When CoNi3Si8 in C2/m is calculated with PW91, the density of states within about 0.4 eV of the Fermi level is 0.232 states/eV per atom.
When a sheet of NbMoS4 in Cm (2 layers) is calculated with PBE+D3(BJ), the work function is 6.05 eV.